Computed values

Calculations on Si on Hf's site near the interface of orthorhombic Hf0.5Zr0.5O2(100) on amorphous SiO2 (0.1 Å into the amorphous SiO2 from interface 1, at a site bonded to 6 O) with HISS (remark: one site in one model; a metastable level in HSE06; includes a wider rearrangement of the stack; not converged with the cell's size; the same calculation in HSE06 missed its lab check) yield a CTL (0/-1) relative to the o-Hf0.5Zr0.5O2 VBM of 6.20 eV and a CTL (-1/-2) relative to the o-Hf0.5Zr0.5O2 VBM of 5.53 eV.